Calculated properties

compound, system, method, ⟨r(Nb–O_oxo)⟩ [Å], mean Nb–O(hydroxido) bond length [Å], mean Nb–O(water) bond distance [Å], average number of HBs donated to the outer solvating waters, mean number of H-bonds accepted by the solute from the outer waters
aqueous [NbO(OH)4(H2O)]⁻, "octahedral, singlet", B3LYP-D4/C-PCM with 12 explicit outer waters, 1.773, 2.014, 2.442, 5.5, 8